Computed values

Formula  Symmetry  Theory  Drude plasma frequency [eV]  Fermi-surface rms average of v_F [×10⁵ m/s]  ρλ [×10⁻¹⁶ Ω m²]  Plasma frequency along the direction where it is lowest [eV]  Largest principal plasma frequency [eV]  ρλ product along the best axis [×10⁻¹⁶ Ω m²]
monoclinic Ni7Cr3  C2/m  r2SCAN  2.22  1.36  15.8  1.58  3.00  10.0